Computed values

Formula; Case; Method; Remark; Zn 2p core-level shift (CLS) from the mean Zn binding energy in the pristine film [eV]
amorphous InGaZnO4 of low density (5.24 g/cm³); "Zn atom (neighbours O at 1.86, 1.92 and 1.93 Å; nearest metal Zn at 3.06 Å), defect-free, quenched sample 1"; r2SCAN ΔSCF; "not checked against measurements; a learned potential made the glass"; 0.63